First-principles data

formula & system & functional & remark & effective coordination number of Ti & mean bond length of Ti [Å] & effective coordination number of Hf & mean bond length of Hf [Å] & effective coordination number of O & mean bond length of O [Å] \\
\hline
monoclinic (P21/c) HfO2 with Ti on 12.5% of the cation sites & clamped to the polar phase's (111) plane at -2% biaxial strain, in its own lowest orientation, one quasi-random Hf28Ti4O64 cell & r2SCAN+rVV10 & the monoclinic phase is strongly distorted & 5.4 & 1.971 & 6.4 & 2.102 & 3.2 & 2.088 \\